Computed values

Formula & System & Functional & Remark & Result \\
\hline
H_i in the interface region of HfO₂ on In-terminated InAs(001) & 7.1 Å into the InAs from interface 2, the lower cation-terminated (001) face of InAs against HfO2, bonded to 1 As at charge +1, bonded to 1 In at charge -1 & hybrid DFT (HSE06) & one site in one model; one charge is only metastable; its depth differs with its charge; this method missed its lab check & (+1/0) charge transition level above the VBM of InAs 1.36 eV; E_CBM(InAs) − ε(+1/0) -1.11 eV; Et − Ev (+1/0), a-HfO₂ 3.43 eV; separation between the amorphous HfO₂ conduction-band edge and the +1/0 trap level, EC − Et 2.12 eV; (+1/-1) charge transition level above the VBM of InAs 0.88 eV; E_CBM(InAs) − ε(+1/-1) -0.64 eV \\
As monovacancy near the interface of Al₂O₃-capped, In-terminated InAs(001) & 2.0 Å into the InAs from interface 1, its upper cation-terminated (001) face against Al₂O₃ & hybrid DFT (HSE06) & one site in one model; one charge is only metastable; includes a wider rearrangement of the stack; the defect moves or rebonds away from this site; this method missed its lab check & (+3/+2) charge transition level above the VBM of InAs 0.39 eV; (0/-1) charge transition level above the VBM of InAs 1.02 eV; (-1/-2) charge transition level above the VBM of InAs 1.87 eV; (-1/-3) charge transition level above the VBM of InAs 1.50 eV \\